Calculated properties

Calculations on monoclinic UO2(SeO3) (space group P21/m, No. 11) with r²SCAN + spin-orbit coupling yield an E_g (r2SCAN+SOC) of 2.04 eV.